r2SCAN+rVV10 gives a sheet of PbBi2Te4 (two layers, parallel, Te over a deeper Te) an electron affinity of 4.4 eV.
PBE+D3(BJ) predicts that a 2D sheet of platinum diselenide (PtSe₂) (2L, θ = 0°, Se aligned over a deeper Se atom) has a binding energy of the two layers of 0.562 J/m².
PET-OMAD-S+D3(BJ) (machine-learned potential) gives Mo2W2S4Se3Te in Pm (1 + 1 superlattice) a volume of 18 Å³/atom.
GGA-PBEsol predicts that InBr in Cmcm (remark: doubtful) has a mean electronic relative permittivity of 8.883 and a long-wavelength refractive index (mean over directions) of 2.981. In the lab, it shows an electronic permittivity of 6.5.
r²SCAN gives orthorhombic ZrTiTa₂W₂ in Pmna (superlattice, 2/2 stacking) an energy of formation of 0.2 eV/atom.
PET-OMat-S (machine-learned potential) gives Ni2Pd2SiGe3 in Pm (2 + 2 superlattice) a volume of 15 Å³/atom.
PET-OMat-S (machine-learned potential) gives cubic Hf₆AlSn in Pm3̄ a bulk modulus of 106 GPa.
PBE+D3(BJ) gives a 2D sheet of InGaSe₂ (parallel bilayer, Se-on-In stacking) a lattice constant a of 3.894 Å, a mean distance to the nearest neighbour of 2.571 Å, a height between the outermost atoms of 13.27 Å and a spacing of the two layers' centres of 8.149 Å.
GGA-PBE predicts that a sheet of ZrS2 (two layers, turned 180°, S over S) has an ionization energy of 6.4 eV.
rSCAN predicts that orthorhombic Co₂GeSi in Pmn2₁ (remark: doubtful: it includes the strain energy of another functional's geometry) has an energy of formation of -0.2 eV/atom.
GGA-PBEsol gives monoclinic MgZnPI in Pc (superlattice, 2/2 stacking) a density of 3.753 g/cm³, a mean distance to the nearest neighbour of 2.447 Å, a lattice constant a of 7.653 Å, a lattice constant b of 8.364 Å, a lattice constant c of 7.192 Å and a β of the conventional cell of 107.8 °.
r²SCAN predicts that tetragonal SrBaZr₂O₆ in P4/mmm has a volume of 15 Å³/atom.
RPBE gives orthorhombic Cd₃STeSe in Pmm2 (superlattice, 2/2 stacking) a hole mass (harmonic mean over directions) of 0.350 m_e.
SevenNet-0 (machine-learned potential) gives monoclinic HfTiNb₂N₄ in P2/m a volume of 11 Å³/atom.
GGA-PBEsol gives trigonal InGaSb₂ in P3m1 (superlattice, 1/1 stacking) a volume of 31 Å³/atom.
PBE+D3(BJ) predicts that a sheet of Sb2Se2Te has a calculated band gap of 0.8 eV.